First-principles data

Formula & System & Functional & Remark & d_min(Cl_molecule–H_inhibitor) [Å] & z(Mo, precursor) − z(top heavy atom, undisturbed layer) [Å] & net Bader charge on the adsorbed molecule [e] \\
\hline
clean Cu(110) surface & MoCl5 adsorbed on a full inhibitor layer of butanethiol (bound by BuSH → C4H9S* + ½ H2; 5.6 per nm²), less one molecule per cell,, 1.08 nm² cell & r2SCAN+rVV10 & it binds more strongly between the inhibitors; the adsorbed precursor is ionized, so this holds only at about one per cell & 2.67 & 0.8 & -0.68 \\